We ran r2SCAN on LaNiP (space group P6_3/mmc, no. 194) and found that its calculated density is 6.61 g/cc, its formation energy with respect to competing phases is -56 meV per atom, its energy of cohesion is 5.27 eV/atom and its N(EF) is 0.37 per eV per atom. We ran r²SCAN+U on Co5Cu2Mg3O10 (space group P-1, no. 2) and found that its site magnetic moment (max.) is 2.58 Bohr magnetons, its Js is 0.79 T and its min(E_non-FM) − EFM is 3 meV per magnetic atom. When Rh2Ta (space group Pnma, no. 62) is calculated with r2SCAN, the calculated density is 14.16 g/cc, the energy of cohesion is 6.90 eV/atom and the N(EF) is 0.43 per eV per atom. When AlSb (space group F-43m) (gap: HSE06, wavelength: 589, thickness: 500) is calculated with r²SCAN+rVV10 with independent particles and HSE06's gap, at long wavelengths, the static refractive index in the independent-particle approximation is 3.16 and the long-wavelength birefringence in the independent-particle approximation is 0.000. Experimentally, it has a refractive index of 3.14 (high-frequency optical limit). When CuMn2O4 (space group Imma, no. 74) is calculated with r2SCAN, the E_form is -1.67 eV/atom. When FeO3V (space group R-3, no. 148) is calculated with r2SCAN, the E_form is -2.19 eV/atom. When FeO2 (space group P4_2/mnm, no. 136) is calculated with r2SCAN, the calculated density is 4.89 g/cc and the formation energy with respect to competing phases is 0 meV per atom. When orthorhombic LaO3Ti (space group Pnma, no. 62) is calculated with a study of an altermagnet's splitting in HSE06 (with r²SCAN+U's k-mesh correction) (remark: from a coarse k-mesh), the HSE06 mean altermagnetic band splitting is 0.007 eV.